ZrSnPtS4Se2 (Cm) was studied in SCAN+rVV10, where its hole mass (harmonic mean over directions) equals 0.474 m_e.